Simulation summary

| Crystal | Case | Functional | Remark | Result |
|---|---|---|---|---|
| GaN(10-10) with one NH2 on each top Ga and one H on each top N, after 6.1 NH2 per nm² are replaced by Br | 0.99 nm² cell | r2SCAN+rVV10 | from a provisional projection | mean ICOHP of the intact back bonds to N before the modification (surface Ga bonded to 1 Br of the added atoms) -5.46 eV; mean ICOHP of the intact back bonds to N after the modification (surface Ga bonded to 1 Br of the added atoms) -5.43 eV |
| (100) face of cubic TaN carrying 10.4 adsorbed hydrogen atoms per nm², with no adsorbates beforehand | 0.77 nm² cell | r2SCAN+rVV10 | a rebuilt layer, which a real surface needn't reach; from a provisional projection; the slab may be too thin; the starting surface has a lower form | mean ICOHP of the intact back bonds to N before the modification (surface Ta bonded to 2 H of the added atoms) -4.12 eV; mean ICOHP of the intact back bonds to N after the modification (surface Ta bonded to 2 H of the added atoms) -3.81 eV |
| β-Si3N4(0001) with 6.0 OH and 6.0 NH per nm², after replacing 2.0 OH per nm² by Br | 1.50 nm² cell | r2SCAN+rVV10 | from a provisional projection; the starting surface has a lower form | mean ICOHP of the intact back bonds to N before the modification (surface Si bonded to 1 Br of the added atoms) -8.18 eV; mean ICOHP of the intact back bonds to N after the modification (surface Si bonded to 1 Br of the added atoms) -8.13 eV |